DFT results

* bond scission in Mo(HBr)(NH2)Br3* to give Mo(NH2)Br3* and HBr* on a β-Mo2N(001) slab terminated by Mo and N atoms: optB88-vdW//rev-vdW-DF2 (remark: the same calculation in rev-vdW-DF2 missed its lab check) forward activation barrier from the adsorbed reactant 0.21 eV